formula & case & functional & remark & result \\
\hline
amorphous SiO2 with 4.1 OH per nm² & reaction [C5H9O2]* + MoO2Cl2 → Cl* + [C5H9O2]MoO2Cl at a full inhibitor layer of pivalic acid (bound by tBuCOOH + OH* → C5H9O2* + H2O; 2.8 per nm²), less one molecule per cell,, 1.45 nm² cell & r2SCAN+rVV10 & one patch of a glass that a learned potential made; the slab has a lower form & transition-state Mo–O distance (reacting atoms) 2.00 Å; transition-state Cl–Si distance (reacting atoms) 2.19 Å; transition-state Mo–Cl distance (reacting atoms) 2.69 Å; transition-state O–Si distance (reacting atoms) 3.10 Å \\
amorphous Al2O3 with 7.2 OH per nm² & reaction MoCl5 → MoCl4* + Cl* at a full inhibitor layer of trichloro(propyl)silane (bound by Si(nPr)Cl3 + H* → SiC3H7Cl2* + HCl; 2.7 per nm²), less one molecule per cell,, 1.11 nm² cell & r2SCAN+rVV10 & one patch of a glass that a learned potential made; the slab has a lower form & transition-state Mo–O distance (reacting atoms) 2.07 Å; transition-state Cl–Al distance (reacting atoms) 2.46 Å; transition-state Mo–Cl distance (reacting atoms) 2.93 Å \\
amorphous HfO2 with 6.7 OH per nm² & reaction MoCl5 → MoCl4* + Cl* at a full inhibitor layer of acetic acid (bound by AcOH + OH* → C2H3O2* + H2O; 6.7 per nm²), less one molecule per cell,, 1.19 nm² cell & r2SCAN+rVV10 & an unconfirmed saddle; one patch of a glass that a learned potential made & transition-state Mo–O distance (reacting atoms) 2.69 Å; transition-state Cl–Hf distance (reacting atoms) 3.52 Å; transition-state Mo–Cl distance (reacting atoms) 2.43 Å; transition-state O–Hf distance (reacting atoms) 1.91 Å \\
pristine W(110) & reaction [O]* + MoCl5 → Cl* + [O]MoCl4 at a full inhibitor layer of butanoic acid (bound by nPrCOOH → C4H7O* + O* + ½ H2; 4.0 per nm²), 1.48 nm² cell & r2SCAN+rVV10 & an unconfirmed saddle & transition-state Mo–O distance (reacting atoms) 3.23 Å; transition-state Mo–Cl distance (reacting atoms) 2.36 Å; transition-state Cl–W distance (reacting atoms) 2.73 Å; transition-state O–W distance (reacting atoms) 2.04 Å \\